CuGaTeS (012) in #24
functional: r2SCAN+rVV10
surface energy: 0.5 J/m2

InAlN2 (100) in #33
functional: r2SCAN+rVV10
surface energy: 2.0 J/m2